Calculated properties

r²SCAN run on LaPtGe3 (space group I4mm) finished: volume = 20.3 Å³/atom
MACE-MPA-0 (machine-learned potential) run on MgHf3As4 (space group #221) finished: volume = 19.9 Å³/atom
MACE-MPA-0 (machine-learned potential) run on Li2MgC2O6 (space group #166) finished: volume = 10.4 Å³/atom
HSE run on Cd4SnS5 (space group I4/mmm), at 2 GPa finished: volume = 20.6 Å³/atom